Simulation summary

1. S at the Σ5(001) twist GB in fcc Cu, substitutional at Cu site, 1.56 solute atoms/nm²: DFT-r2SCAN (remark: the solute changed the boundary's structure) d_min(S-Cu) 2.31 Å, net atomic charge of the S solute from Bader analysis -0.81 e, expansion normal to the boundary relative to the clean boundary 0.04 Å